compound	space group	method	E above hull [meV per atom]	atomization energy per atom [eV atom⁻¹]	ρ [g/cm^3]	formation energy with SOC [eV atom⁻¹]
orthorhombic ScI2Br	Immm	r²SCAN+rVV10	60	3.70	4.47	-1.536